Simulation summary

crystal & space group & system & method & result & lab value \\
\hline
SrIn₄ intermetallic & Pnnm, #58 & - & DFT-r2SCAN & density 5.39 g/cm³; energy above competing phases 122 meV/atom; cohesive energy 2.57 eV/atom; states at Fermi level 0.01 per eV per atom & - \\
ScFe₂ intermetallic & Fd3̄m, #227 & - & DFT-r2SCAN & density 5.96 g/cm³; energy above competing phases -76 meV/atom; cohesive energy 4.62 eV/atom; states at Fermi level 0.63 per eV per atom & - \\
NaU2O6 & R3 & - & r2SCAN+U & density 7.04 g/cm³; energy above competing phases 54 meV/atom & - \\
Lu(OH)Br₂ & P2₁/m, #11 & - & r2SCAN+D4 & density 5.99 g/cm³ & - \\
AuRuF6 & P-1 & - & DFT-r2SCAN & density 5.97 g/cm³; energy above competing phases 42 meV/atom; cohesive energy 3.48 eV/atom & - \\
Ba2CaCuCr2F14 & C2/c & - & r2SCAN+U & density 4.60 g/cm³; energy above competing phases -3 meV/atom & - \\
BiAsO₄ & P3₁21, #152 & - & DFT-PBE & density 5.51 g/cm³; energy above competing phases -121 meV/atom; cohesive energy 4.29 eV/atom & BiAsO4 (rooseveltite, monazite type, P21/c): density 6.86 g/cm³ \\
BaPS₃ & P2₁/c, #14 & - & DFT-r2SCAN & density 3.32 g/cm³; energy above competing phases -66 meV/atom; cohesive energy 4.25 eV/atom & - \\
LaCuOTe & P4/nmm, #129 & - & r2SCAN+rVV10 & density 7.15 g/cm³; energy above competing phases 0 meV/atom; cohesive energy 5.53 eV/atom & - \\
MnCr2Se4 & Fd-3m & - & DFT-r2SCAN & density 5.21 g/cm³; cohesive energy 3.80 eV/atom & - \\
gadolinium cobalt phosphide (GdCoP) & I4₁md, #109 & - & DFT-r2SCAN & density 7.96 g/cm³; energy above competing phases 151 meV/atom; cohesive energy 5.09 eV/atom; states at Fermi level 0.60 per eV per atom & - \\
CaCu3Al4O12 & Im-3 & - & DFT-r2SCAN & density 4.90 g/cm³; energy above competing phases 56 meV/atom; cohesive energy 5.31 eV/atom; states at Fermi level 0.43 per eV per atom & - \\
Pa₂NiAsP & P6₃/mmc, #194 & - & DFT-r2SCAN & density 10.66 g/cm³; energy above competing phases 5 meV/atom; cohesive energy 5.91 eV/atom; states at Fermi level 0.27 per eV per atom & - \\
CaY₂Ir₆ intermetallic & I4₁/amd, #141 & - & DFT-PBE & density 13.94 g/cm³; energy above competing phases -5 meV/atom; cohesive energy 6.73 eV/atom; states at Fermi level 0.85 per eV per atom & - \\
ordered Ga₂Se₀.₅S₂.₅ & Pmm2, #25 & - & r2SCAN+rVV10 & density 3.92 g/cm³; energy above competing phases 8 meV/atom & - \\
rubidium silver oxide (Rb₃AgO₂) & C2/c, #15 & - & DFT-r2SCAN & density 4.22 g/cm³; energy above competing phases 28 meV/atom; cohesive energy 2.79 eV/atom & - \\
KHBPO₅ & Cc, #9 & - & DFT-r2SCAN & density 2.53 g/cm³; energy above competing phases 12 meV/atom; cohesive energy 5.26 eV/atom & - \\
cesium beryllium manganese selenide (Cs₂BeMn₂Se₄) & P4₂/mcm, #132 & - & r2SCAN+rVV10 & density 4.64 g/cm³; cohesive energy 3.75 eV/atom & - \\
Li₄IrGa₂ intermetallic & R3̄m, #166 & - & DFT-r2SCAN & density 5.83 g/cm³; energy above competing phases 13 meV/atom; cohesive energy 3.11 eV/atom; states at Fermi level 0.35 per eV per atom & - \\
chromium osmium oxide (Cr₃OsO₈) & Cmmm, #65 & - & DFT-r2SCAN & density 6.62 g/cm³; energy above competing phases -18 meV/atom; cohesive energy 5.39 eV/atom; states at Fermi level 0.15 per eV per atom & - \\
ordered ScIn₀.₅Ga₀.₅ & Fm3̄m, #225 & - & DFT-r2SCAN & density 5.54 g/cm³; energy above competing phases 86 meV/atom; cohesive energy 3.86 eV/atom; states at Fermi level 0.49 per eV per atom & - \\
orthorhombic GeS & - & - & DFT-r2SCAN & density 3.93 g/cm³; energy above competing phases 44 meV/atom; cohesive energy 3.67 eV/atom & density 4.2 g/cm³ (orthorhombic, B16 type), cohesive energy 715 kJ/mol (heats of formation) \\
titanium vanadium hydride (TiV₂H₆) & Immm, #71 & nonmagnetic calculation & DFT-r2SCAN & density 4.47 g/cm³; cohesive energy 3.45 eV/atom; states at Fermi level 0.38 per eV per atom & - \\
CdP₈Te & Pc, #7 & - & r2SCAN+rVV10 & density 3.40 g/cm³; energy above competing phases 33 meV/atom; cohesive energy 3.29 eV/atom & - \\